Computed values

TaNbV2O10 (No. 6) (uniaxial strain ∥ [010]: +1%) was studied in MACE-MPA-0 (machine-learned potential), where its volume equals 13.6 Å³/atom.